When a free-standing (101) film of 6 cation layers cut from polar orthorhombic (Pmn21) HfO2 (indexed on a 3.4 × 5.1 × 3.8 Å cell, with 1 × (F⁻ added on the positive face and O replaced by F on the negative face) per 26 Å² cell) is calculated with HSE06 on r2SCAN+rVV10 geometries (remark: not checked against measurements; includes the effect of the field from its faces' net charge; it may have no barrier to the lower form; only metastable), the slab excess energy over the bulk crystal and isolated HF and H₂O at 0 K, divided by the combined area of both faces is 1.145 J m-2 and the formation energy relative to bulk monoclinic P21/c and gas-phase HF and H₂O at 0 K is 446.9 meV per cation.
When a vacuum-separated Hf₀.₅Zr₀.₅O₂ (110) slab containing 2 cation planes and constructed from the nonpolar orthorhombic structure (space group Pbcn) (indexed on a 5.0 × 5.7 × 5.2 Å cell, Hf and Zr in alternate planes, bare) is calculated with one-shot HSE06 on r2SCAN+rVV10 orbitals and geometries (remark: not checked against measurements; the film left that phase as it relaxed, and what it became depends on the search), the slab energy in excess of the bulk crystal divided by the total area of both surfaces is 1.325 J m-2 and the ΔE vs. bulk monoclinic (P21/c) is 894.5 meV per cation.
When a free-standing (001) film of 6 cation layers cut from polar orthorhombic (Pca21) ZrO2 (polar axis c, with 2 × (OH⁻ added on the positive face and H⁺ added on the negative face) per 27 Å² cell, faces named by its polarization as cut) is calculated with HSE06 on r2SCAN+rVV10 geometries (remark: not checked against measurements; the film left that phase as it relaxed, and what it became depends on the search), the surface excess energy per unit area relative to the parent crystal and gaseous H₂O at 0 K, averaged over both sides is 0.214 J m-2 and the E − E_ref (ref.: bulk monoclinic P21/c with isolated H₂O at 0 K) is 122.0 meV per cation.